Simulation summary

Crystal & Space group & Method & Remark & Result & experimental value \\
\hline
AuCuF6 & P21/c & DFT-r2SCAN & without LO-TO splitting & top optical phonon 559 cm⁻¹ & - \\
B-niobium pentoxide & C2/c, #15 & DSH & - & theoretical widest gap near the Fermi level 4.831 eV; theoretical gap between filled and empty levels 4.831 eV & Nb2O5 (phase not stated): band gap = 3.4 eV (approximate) \\